Simulation summary

* Li2Y2CdTe5 (P3m1): r2SCAN+rVV10 D_calc 5.27 g/cm^3, decomposition energy ΔEd (compound minus competing phases) 23 meV atom⁻¹, atomisation energy per atom 3.88 eV atom⁻¹